| crystal | symmetry | experiment | method | heat of formation [eV atom⁻¹] |
|---|---|---|---|---|
| CoBe3 intermetallic | I4/mmm, no. 139 | - | r²SCAN | -0.22 |
| Ca(VO)2(PO4)2 | Fdd2, no. 43 | - | r²SCAN+U | -2.73 |
| Sm2Cu2Cd intermetallic | P4/mbm, no. 127 | - | r²SCAN | -0.29 |
| CsPt2Se3 | R-3m | - | r²SCAN | -0.79 |
| TlCuZrS3 (thallium copper zirconium sulfide) | Cmcm, no. 63 | - | r²SCAN | -1.19 |
| Ba5Co5O14 (barium cobalt oxide) | P-3m1, no. 164 | - | r²SCAN | -2.07 |
| InSnTe (indium tin telluride) | R-3m, no. 166 | - | r²SCAN | -0.31 |
| Tl2Se (thallium selenide) | P-3m1, no. 164 | Tl2Se (tetragonal, P4/n): formation enthalpy -93.3 kJ/mol, or -0.322 eV/atom (298 K) | HSE06+D3 | -0.35 |
| Nd2Ho2Ir3 intermetallic | R-3m, no. 166 | - | r²SCAN | -0.85 |
| Ti2ReB2 (titanium rhenium boride) | P4/mbm, no. 127 | - | r²SCAN | -0.91 |
| Fe3Ir intermetallic | P4/mmm, no. 123 | - | OFR2 | -0.04 |
| ZrNb3 intermetallic | Immm, no. 71 | - | r²SCAN | 0.07 |
| La5Se7 (lanthanum selenide) | C2/m, no. 12 | - | optB86b-vdW | -2.04 |
| Zr6IrSb2 (zirconium iridium antimonide) | P-62m, no. 189 | - | r²SCAN | -0.79 |
| Sc3N2S | P-3m1, no. 164 | - | r²SCAN | -2.13 |
| MgCrSi4O10 | P4/ncc, no. 130 | - | r²SCAN+U | -2.94 |